When BaMnSnSb [Cmcm, No. 63] is calculated with r²SCAN, the average DOS within approximately ±0.2 eV of the Fermi level is 0.476 states/eV per atom, the spin polarisation in the vicinity of the Fermi level is -21.39 % and the highest spin moment of any atom is 4.216 μ_B.